* Mg2Rh4AlSi [P4/mmm]: DFT-r2SCAN n(Rh 4d) per atom summed over filled states 8.6, band center ε_4d − E_F of occupied Rh states -2.81 eV, n(Al 3p) per atom summed over filled states 2.3, band center ε_3p − E_F of occupied Al states -3.75 eV, n(Si 3p) per atom summed over filled states 2.9, band center ε_3p − E_F of occupied Si states -4.55 eV